Simulation summary

α-cristobalite SiO2(101) with 4.9 single silanols per nm², etch step (*O)3Si(NH2) + H2O(g) → (*O)2Si(NH2)(OH) + *OH (H2O breaking the Si-O back bond), 1.63 nm² cell | r2SCAN+rVV10 | slab valence band maximum (VBM) including surface states, relative to vacuum, before reaction: -7.46 eV | energy of the lowest unoccupied state of the initial slab, referenced to vacuum: -1.41 eV | change in outward dipole moment per cell from the initial surface to the transition state: -0.05 e Å